DFT results

Nb (Im-3m), (001) surface, 9.9 Å film
functional: DFT (PBE)
γ_surf: 2.3 J/m^2
measured: Nb (Im-3m): mean surface energy = 2.1 J/m² (high temperature, printed temperature unit doubtful)

bcc indium, (001) surface, film 9.3 angstroms in thickness
functional: PET-OMat-S (machine-learned potential)
γ_surf: 0.4 J/m^2
measured: In (I4/mmm): mean surface energy = 0.674 J/m² (high temperature, near melting point)

rhombohedral K4ZnP2 (#166), (11-20) surface, film 14.1 angstroms in thickness
functional: DFT (LDA)
remark: doubtful: it includes the strain energy of another functional's geometry
γ_surf: 0.4 J/m^2

cubic cuprous oxide (#224), (111) surface, film 9.8 angstroms in thickness
functional: DFT (PBEsol)
γ_surf: 0.9 J/m^2

β-Sn (I41/amd), (110) surface, 6.2 Å film
functional: MACE-MPA-0 (machine-learned potential)
γ_surf: 0.5 J/m^2
measured: Sn (I41/amd): mean surface energy = 0.68 J/m² (at the melting point)

Nb2AsP (Imm2), (010) surface, 5.1 Å film
functional: DFT (PBE)
remark: doubtful: it includes the strain energy of another functional's geometry
γ_surf: 2.5 J/m^2

rhombohedral MgZnSe2 (#160), (11-20) surface, film 10.2 angstroms in thickness
functional: DFT (LDA)
remark: doubtful: it includes the strain energy of another functional's geometry
γ_surf: 0.5 J/m^2

monoclinic Sc3In2N5 (#12), (100) surface, film 4.7 angstroms in thickness
functional: DFT (PBE)
γ_surf: 2.1 J/m^2

CaAl2Si2-type BaCd2As2, (10-11) surface, film 6.9 angstroms in thickness
functional: DFT (PBEsol)
γ_surf: 0.7 J/m^2

tetragonal NbSiAs (#129), (100) surface, film 8.7 angstroms in thickness
functional: DFT (PBEsol)
γ_surf: 2.1 J/m^2

2H-aluminum nitride, (11-20) surface, film 4.7 angstroms in thickness
functional: AM05
γ_surf: 2.6 J/m^2

Fe3Ni (Cmmm), (010) surface, 3.9 Å film
functional: EAM (force field)
γ_surf: 1.6 J/m^2

trigonal In2GaP3 (#156), (11-20) surface, film 10.1 angstroms in thickness
functional: optB88-vdW
remark: doubtful: it includes the strain energy of another functional's geometry
γ_surf: 0.8 J/m^2

orthorhombic indium oxide (#60), (010) surface, film 11.0 angstroms in thickness
functional: DFT (r2SCAN)
γ_surf: 1.6 J/m^2

trigonal Si2CGe (#156), (11-20) surface, film 8.6 angstroms in thickness
functional: DFT (PBE)
remark: doubtful: it includes the strain energy of another functional's geometry
γ_surf: 0.2 J/m^2

monoclinic Ru5Rh2 (#12), (100) surface, film 8.8 angstroms in thickness
functional: DFT (PBEsol)
γ_surf: 3.1 J/m^2

orthorhombic AlSc2N3 (#71), (001) surface, film 18.5 angstroms in thickness
functional: AM05
remark: doubtful: it includes the strain energy of another functional's geometry
γ_surf: 2.7 J/m^2

orthorhombic Ga3PAsSb (#44), (100) surface, film 4.1 angstroms in thickness
functional: DFT (PBE)
γ_surf: 0.4 J/m^2

trigonal CaMg2Bi2 (#164), (11-20) surface, film 4.8 angstroms in thickness
functional: PET-OMAD-S (machine-learned potential)
γ_surf: 0.5 J/m^2

KIn2Ga2 (I4/mmm), (100) surface, 6.9 Å film
functional: DFT (PBEsol)
γ_surf: 0.6 J/m^2

TaNb3V2C6 (C2/m), (100) surface, 13.8 Å film
functional: DFT (LDA)
remark: doubtful: it includes the strain energy of another functional's geometry
γ_surf: 3.6 J/m^2

monoclinic FePtPd2Ni2 (#5), (100) surface, film 4.3 angstroms in thickness
functional: MACE-MPA-0 (machine-learned potential)
γ_surf: 1.4 J/m^2

rhombohedral Ta2CAl (#166), (11-20) surface, film 4.6 angstroms in thickness
functional: DFT (PBE)
remark: doubtful: it includes the strain energy of another functional's geometry
γ_surf: 2.6 J/m^2

MnP-type nickel monosilicide, (100) surface, film 10.4 angstroms in thickness
functional: DFT (PBE)
γ_surf: 2.1 J/m^2